revTPSS gives Pb2SnGeCl8 [Pm] (remark: doubtful: it includes the strain energy of another functional's geometry) an energy relative to the composition-weighted average of PbSnCl4 and PbGeCl4 in their Pmn21 forms of 6.973 meV atom⁻¹.